Simulation summary

| Formula | Symmetry | Case | Method | Remark | Result |
|---|---|---|---|---|---|
| monoclinic Al₃B₂P₄As | Cm | (010) facet, 5.3 Å thick | LDA | doubtful: it includes the strain energy of another functional's geometry | specific surface energy 1.2 J/m^2 |
| orthorhombic BaPdS₂ | Cmcm | (110) facet, 11.3 Å thick | HSE06 | - | ionisation energy 4.2 eV |